Calculated properties

When an O atom (bonded to 1 In, 1 Ga and 1 Zn; 2.74 Å from the defect) at interstitial H (charge +1; as a hydroxyl; nearest metals In at 2.5 Å, In at 2.6 Å, In at 2.7 Å, Zn at 2.9 Å and Ga at 3.2 Å) in low-density amorphous InGaZnO4 (4.75 g/cm³) is calculated with HSE06 on r2SCAN geometries (remark: such values missed their lab check; a learned potential made the glass), the quadrupole coupling C_Q of ¹⁷O is 5.69 MHz.